Computed values

PBEsol predicts that C₃CoNP₂Sr₃ (Pm) has an average volume per atom of 19.9 Å³ per atom. WC predicts that Ga₂HgMnSr (P4/mmm) has a total magnetic moment per atom of 0.19 μB/atom. PBEsol+D3(BJ)-ATM predicts that Chevrel-phase Mo₆S₈U (under biaxial strain of +1% in the (10-10) plane) has a total magnetic moment per atom of 0.13 μB/atom. PET-OMat-S (machine-learned potential) predicts that IrRu₉ (P-6m2) has a G_Hill of 174.5 GPa, a Hill-averaged Young's modulus of 438.6 GPa, a single-crystal elastic constant C11 of 544.3 GPa, a single-crystal elastic constant C12 of 177.9 GPa, a single-crystal elastic constant C13 of 163.4 GPa and a single-crystal elastic constant C33 of 609.0 GPa.